DFT results

With ωB97M-V/SMD//B3LYP-D4, we obtain for Si–Ge bond cleavage in SiH(GeH<sub>3</sub>)<sub>2</sub>-GeH<sub>3</sub> (a cluster model of SiGe) by HF in aqueous solution (3 further explicit waters, etchant at 1 mol/L, associative path) (remark: this method missed its lab check; ωB97M-V's barriers for Ge and SiGe are far above those from measured etch rates) a gas-phase electronic part of the Gibbs energy barrier at 25 °C of 107.8 kJ/mol, a continuum solvation part of the Gibbs energy barrier at 25 °C of -49.1 kJ/mol, a zero-point part of the Gibbs energy barrier at 25 °C of -3.7 kJ/mol, a thermal enthalpy part of the Gibbs energy barrier at 25 °C of 1.1 kJ/mol and an entropic (-TΔS) part of the Gibbs energy barrier at 25 °C of 49.6 kJ/mol.

With ωB97M-V/SMD//B3LYP-D4, we obtain for the oxidation of the Ge–Si bond in Ge(OSiH<sub>3</sub>)(SiH<sub>3</sub>)<sub>2</sub>-SiH<sub>3</sub> (a cluster model of native-oxide-covered SiGe) by aqueous peracetic acid (3 further explicit waters, etchant at 1 mol/L, multistep oxidation) (remark: this method missed its lab check; ωB97M-V's barriers for Ge and SiGe are far above those from measured etch rates) a gas-phase electronic part of the Gibbs energy barrier at 25 °C of 19.4 kJ/mol, a continuum solvation part of the Gibbs energy barrier at 25 °C of 3.1 kJ/mol, a zero-point part of the Gibbs energy barrier at 25 °C of 3.5 kJ/mol, a thermal enthalpy part of the Gibbs energy barrier at 25 °C of -2.4 kJ/mol and an entropic (-TΔS) part of the Gibbs energy barrier at 25 °C of 60.7 kJ/mol.

Calculations on the HF/H<sub>3</sub>O⁺ pathway for Si–N cleavage of the SiO_xN_y model cluster Si(OSiH<sub>3</sub>)<sub>2</sub>(OH)-NHSiH<sub>3</sub> in water (3 further explicit waters, etchant at 1 mol/L, its parts already together, associative path) with ωB97M-V/SMD//B3LYP-D4 (remark: this method missed its lab check; ωB97M-V's Si-N barriers are far below those from measured etch rates) yield a gas-phase electronic part of the Gibbs energy barrier at 25 °C of -119.7 kJ/mol, a continuum solvation part of the Gibbs energy barrier at 25 °C of 72.7 kJ/mol, a zero-point part of the Gibbs energy barrier at 25 °C of 15.4 kJ/mol, a thermal enthalpy part of the Gibbs energy barrier at 25 °C of -1.1 kJ/mol and an entropic (-TΔS) part of the Gibbs energy barrier at 25 °C of 60.2 kJ/mol.

Calculations on the aqueous cleavage of the Ti-N bond of Ti(OH)3-NHTi(OH)3 (a cluster model of the oxidised surface of a nitride of Ti) by oxalic acid (3 further explicit waters, etchant at 1 mol/L, a path on which the metal first binds the new group) with ωB97M-V/SMD//B3LYP-D4 (remark: this method missed its lab check; rough, as its top isn't a saddle; the metal has fewer neighbors than in many solids, so may react far more easily than its film; the metal may hold too few waters; ωB97M-V's barriers on metals are below measured ones; forms with a further bridge, which can be much lower, were left out) yield a gas-phase electronic part of the Gibbs energy barrier at 25 °C of 154.4 kJ/mol, a continuum solvation part of the Gibbs energy barrier at 25 °C of -58.5 kJ/mol, a zero-point part of the Gibbs energy barrier at 25 °C of -15.5 kJ/mol, a thermal enthalpy part of the Gibbs energy barrier at 25 °C of 2.1 kJ/mol and an entropic (-TΔS) part of the Gibbs energy barrier at 25 °C of -9.0 kJ/mol.

Calculations on the aqueous oxidation of the Si-H bond of Si(AsH2)(SiH3)(OH)-H (a cluster model of silicon with arsenic) by peracetic acid (3 further explicit waters, etchant at 1 mol/L, one-step oxidation) with ωB97M-V/SMD//B3LYP-D4 (remark: this method missed its lab check) yield a gas-phase electronic part of the Gibbs energy barrier at 25 °C of 83.9 kJ/mol, a continuum solvation part of the Gibbs energy barrier at 25 °C of -25.5 kJ/mol, a zero-point part of the Gibbs energy barrier at 25 °C of 2.5 kJ/mol, a thermal enthalpy part of the Gibbs energy barrier at 25 °C of -1.1 kJ/mol and an entropic (-TΔS) part of the Gibbs energy barrier at 25 °C of 56.3 kJ/mol.

Calculations on the aqueous cleavage of the In-O bond of In(OH)2(H2O)-OZn(OH)(H2O)2 (a cluster model of an oxide of In, Ga, Zn or Sn, such as IGZO or ITO) by F⁻ (3 further explicit waters, etchant at 1 mol/L, a path on which the metal first binds the new group) with ωB97M-V/SMD//B3LYP-D4 (remark: this method missed its lab check; the metal has fewer neighbors than in many solids, so may react far more easily than its film; the metal may hold too few waters; ωB97M-V's barriers on metals are below measured ones; forms with a further bridge, which can be much lower, were left out) yield a gas-phase electronic part of the Gibbs energy barrier at 25 °C of 41.8 kJ/mol, a continuum solvation part of the Gibbs energy barrier at 25 °C of 1.8 kJ/mol, a zero-point part of the Gibbs energy barrier at 25 °C of -4.6 kJ/mol, a thermal enthalpy part of the Gibbs energy barrier at 25 °C of -0.1 kJ/mol and an entropic (-TΔS) part of the Gibbs energy barrier at 25 °C of -1.1 kJ/mol.

Calculations on Si–C bond cleavage by aqueous HF<sub>2</sub>⁻ in the low-k organosilicate cluster model Si(OSiH<sub>3</sub>)<sub>3</sub>-CH<sub>3</sub> (3 further explicit waters, etchant at 1 mol/L, associative path) with ωB97M-V/SMD//B3LYP-D4 (remark: this method missed its lab check) yield a gas-phase electronic part of the Gibbs energy barrier at 25 °C of 68.5 kJ/mol, a continuum solvation part of the Gibbs energy barrier at 25 °C of 30.6 kJ/mol, a zero-point part of the Gibbs energy barrier at 25 °C of 3.1 kJ/mol, a thermal enthalpy part of the Gibbs energy barrier at 25 °C of 0.0 kJ/mol and an entropic (-TΔS) part of the Gibbs energy barrier at 25 °C of 57.3 kJ/mol.

With ωB97M-V/SMD//B3LYP-D4, we obtain for Hf–N bond cleavage in Hf(OH)<sub>3</sub>-NH<sub>2</sub> (a cluster model of an oxidized hafnium nitride surface) by HCl in aqueous solution (3 further explicit waters, etchant at 1 mol/L, its parts already together, a path on which the metal first binds the new group) (remark: this method missed its lab check; the metal has fewer neighbors than in many solids, so may react far more easily than its film; the metal may hold too few waters; ωB97M-V's barriers on metals are below measured ones) a gas-phase electronic part of the Gibbs energy barrier at 25 °C of 10.4 kJ/mol, a continuum solvation part of the Gibbs energy barrier at 25 °C of 57.0 kJ/mol, a zero-point part of the Gibbs energy barrier at 25 °C of -2.7 kJ/mol, a thermal enthalpy part of the Gibbs energy barrier at 25 °C of -0.6 kJ/mol and an entropic (-TΔS) part of the Gibbs energy barrier at 25 °C of 0.4 kJ/mol.